Computed values

LAK on r2SCAN geometries predicts that an O atom (bonded to 2 In and 2 Zn; 3.34 Å from the defect) at interstitial H (charge -1; as a hydroxyl; nearest metals Zn at 2.5 Å, In at 2.6 Å, In at 2.7 Å, In at 3.4 Å and In at 3.6 Å) in amorphous InGaZnO_x (In/Ga/Zn molar ratio 10/1/1) (remark: such values missed their lab check; a learned potential made the glass; it may ionize in a larger cell; metals trap two of the electrons, and in HSE06 such forms are almost never as stable as charge +1; includes a lasting rearrangement of the glass) has a NQCC C_Q for ¹⁷O of 1.93 MHz.
ωB97M-V//ωB97X-D3(BJ) predicts that the gas-phase dissociation Se(NH2)(NEtMe) → Se(NH2) + NEtMe (remark: not checked against measurements) has a 0 K bond dissociation energy of 1.89 eV.
PBEsol + Boltzmann transport predicts that Ta-adsorbed RuAl(110) surface in the CsCl structure, 1 Ta atom per cell (lateral cell area of 101 Å²) (remark: the same calculation in r2SCAN missed its lab check on pure metals) has a fraction of drift momentum lost in surface scattering, 1 - p (0 if specular) of 0.652, a thickness-normalized surface resistivity contribution, Δρ·t per surface, thick film, current-direction average of 7.09 μΩ cm nm, a one surface's contribution to (ρ − ρ$_{0}$)d in a thick film with current along [001] of 2.76 μΩ cm nm, a one surface's contribution to (ρ − ρ$_{0}$)d in a thick film with current along [1-10] of 11.43 μΩ cm nm, a diffuse scattering cross section per defect of 23.4 Å² and an increase in ρt over the clean surface, normalized to 1 defect per nm² of 2.54 μΩ cm nm.
r2SCAN with HSE06 band edges gives a B-for-Si substitution (B$_\text{Si}$) in ordered Ge$_{0.25}$Si$_{0.75}$ (P-4m2) (ordered alloy, 1c site coordinated by 4 Si (mean distance 2.36 Å), elemental reservoirs) (remark: not checked against measurements) a formation energy ΔE$_{f}$ with the Fermi level at the center of the bandgap of 0.68 eV and a q minimizing the formation energy E$_{f}$(q) at E$_{F}$ = E$_{g}$/2 above the VBM of -1 e.
GGA-PBEsol gives the Σ11 (113)[1-10] symmetric tilt grain boundary in diamond-cubic Si (remark: not checked against measurements) a W$_{sep}$ of 2.60 J/m2.
r2SCAN+rVV10//rev-vdW-DF2 gives CoCp2 adsorbed on Co/Si-terminated CoSi(100) (remark: the same calculation in rev-vdW-DF2 missed its lab check; the energy of spin polarization is rev-vdW-DF2's; the slab's lower magnetic state isn't used) a binding energy to the surface (negative if bound) of -1.35 eV and a formation energy with Co(s), CH$_{4}$(g) and H$_{2}$(g) as reference states of 12.46 eV.
rev-vdW-DF2//PBE0-D3(BJ) gives the gas-phase reaction Zr(N(CH3)2)3Cp → Zr(CH3NCH2)(N(CH3)2)Cp + HN(CH3)2 (remark: the same calculation in ωB97M-V missed its lab check on main-group barriers; the saddle lies below the separated products) an activation enthalpy at 298 K (one step) of 109.2 kJ mol⁻¹.
RPBE//rev-vdW-DF2 predicts that the reaction RuO(dmpd)* → RuO* + dmpd* on Ru(0001) (dmpd: 2,4-dimethylpentadienyl) (remark: the barrier may be far too high, as the path may not begin at the reactant's lowest pose; an earlier saddle may be higher) has a transition-state energy relative to the adsorbed reactant of 1.16 eV.